First-principles data

compound  space group  system  theory  remark  ΔE_sub [eV]
pseudowollastonite-type strontium metasilicate  -  substitutional Sc impurity at the Sr site (site 1 of 2), substituted fraction x = 1/6  r2SCAN  -  2.27
YbAgBi  P63mc  Pb substituting for Bi, 1 in 12  MACE-MPA-0 (machine-learned potential)  -  0.60
La3Fe2Sn7  No. 10  substitutional Y impurity at the La site (next to 4 Fe and 10 Sn), substituted fraction x = 1/6  r2SCAN  doubtful: it includes the strain energy of another functional's geometry  0.67
Mg9In2Al  No. 123  substitutional Ca impurity at the Mg site (site 1 of 4), substituted fraction x = 1/36  r²SCAN+SOC  doubtful: it includes the strain energy of another functional's geometry  -0.05
manganese(II) carbodiimide  No. 166  substitutional As impurity at the N site, substituted fraction x = 1/16  r²SCAN+rVV10  -  3.54
AgBi2O3F  No. 11  substitutional Ca impurity at the Ag site, substituted fraction x = 1/4  LDA  doubtful: it includes the strain energy of another functional's geometry  -4.27
Hf4ZnGa  No. 124  substitutional Cd impurity at the Ga site, substituted fraction x = 1/4  PBEsol  -  1.82
Mg2ScCu  No. 12  substitutional Cd impurity at the Mg site (12-fold site), substituted fraction x = 1/16  SOGGA  doubtful: it includes the strain energy of another functional's geometry  -0.40
Cs2AgNbS4  No. 2  substitutional Au impurity at the Ag site, substituted fraction x = 1/4  PBEsol  doubtful: the cell isn't fully relaxed  0.25
Hf2Zr2NbS10  No. 156  substitutional I impurity at the S site (site 4 of 10), substituted fraction x = 1/30  r²SCAN+D3(BJ)  -  0.79
diindium tritelluride  No. 8  substitutional Se impurity at the Te site (3-fold site), substituted fraction x = 1/21  r2SCAN  doubtful: it includes the strain energy of another functional's geometry  -0.33
Hf3Au2Al  No. 227  substitutional Cd impurity at the Au site, substituted fraction x = 1/8  r²SCAN+D3(BJ)  -  1.26
Pd2Cu2Sn  No. 12  substitutional Ni impurity at the Pd site, substituted fraction x = 1/12  SevenNet-l3i5 (machine-learned potential)  -  0.54
Zr3O  No. 182  substitutional Cl impurity at the O site, substituted fraction x = 1/6  r2SCAN  -  4.42
Sc2AlN3  Pmmn  Zr substituting for Sc (site 2 of 2), 1 in 16  r2SCAN  -  0.45
Zr2NbMo3N6  P312  Sn substituting for Zr (site 1 of 2), 1 in 6  TPSS  doubtful: it includes the strain energy of another functional's geometry  5.75
Sr5Tl3  Fmmm  Ga substituting for Tl (10-fold site), 1 in 12  PBEsol  -  0.42
TaMoN  P4/nmm  Sb substituting for Ta, 1 in 8  PBEsol  -  4.87
Na2RaAs2  I4/mmm  Sn substituting for As, 1 in 18  PET-MAD-S 1.6 (machine-learned potential)  -  1.36
Ti4Co  No. 87  substitutional Fe impurity at the Co site, substituted fraction x = 1/5  HSE06  -  0.52
scandium orthoniobate  No. 30  substitutional Sb impurity at the Nb site, substituted fraction x = 1/8  r2SCAN  -  4.89
Nb3S4  P63/m  P substituting for S (6-fold site), 1 in 16  PET-OMat-S (machine-learned potential)  -  0.39
Ba2HfSe4  No. 11  substitutional Zr impurity at the Hf site, substituted fraction x = 1/4  HSE06  doubtful: it includes the strain energy of another functional's geometry  -0.04
Nb2CSe2  -  substitutional P impurity at the C site in a sheet, substituted fraction x = 1/9  PBEsol  -  0.26